Computed values

the gas-phase reaction Ir(triaz)3 → Ir(triaz)2 + triaz, triaz: 1,3-diisopropyltriazenido by PBE0-D3(BJ) → shortest Ir-N distance to the leaving ligand in the reactant 2.040 Å, upper end of the range of Ir–N distances to the leaving ligand in the optimized reactant structure 2.061 Å, total Wiberg-Mayer bond order to the leaving ligand 1.01, total Bader charge of the departing ligand in the reactant complex -0.45 e, electronic bond dissociation energy without fragment relaxation 543 kJ mol⁻¹